- As2CoCr in Pmc2_1: DFT-PBEsol N(E) within ~0.2 eV of EF 0.666 states/eV per atom, DOS spin polarization near EF -6.26 %, largest single-site spin moment (m_max) 1.544 Bohr magnetons
- AlB2Co3 in P6_422: DFT-PBE mean atomic volume 9.5 Å³/atom